DFT results

[HSE] CrMoO6, sheet (remark: doubtful): electron affinity = 7.3 eV
[PBE+D3(BJ)] antimony(III) selenide, two-dimensional crystal: electron affinity = 4.8 eV
[HSE] ZnSn3O4, sheet (remark: doubtful): electron affinity = 2.4 eV
[GGA-PBEsol] WS2, sheet: electron affinity = 3.8 eV
[GGA-PBEsol] Zr2Se3S, sheet: electron affinity = 5.3 eV
[WC] germanium monoselenide, two-dimensional crystal, uniaxial strain ε_xx = +2.4%, x ∥ shortest lattice vector: electron affinity = 3.6 eV
[rev-vdW-DF2] WSeTe, sheet (remark: doubtful): electron affinity = 4.0 eV
[vdW-DF-C09] Sn₂ZnO₃, two-dimensional crystal, isotropic in-plane strain of +4% (remark: doubtful: it relaxed to a cell whose proportions differ from the given one's by over 8%): electron affinity = 2.6 eV
[DFT-LDA] NbWReS₆, two-dimensional crystal, isotropic in-plane strain of +2.4%: electron affinity = 4.8 eV
[r2SCAN+D3(BJ)] Mg2SnSe6O, sheet (remark: doubtful): electron affinity = 4.6 eV
[HSE] boron nitride, two-dimensional crystal: electron affinity = 1.0 eV
[GGA-PBE] MoTe2, sheet: electron affinity = 3.8 eV
[revTPSS] ZrPtSe₂Te₂, two-dimensional crystal (remark: doubtful): electron affinity = 4.5 eV
[HSE] InAlO3, sheet, on the lattice of GaAlO3 (remark: doubtful): electron affinity = 7.5 eV
[PBE+D3(BJ)] Sb₂OTe₂, two-dimensional crystal, isotropic in-plane strain of -0.75%: electron affinity = 3.8 eV
[HSE] gallium(II) telluride, two-dimensional crystal: electron affinity = 3.5 eV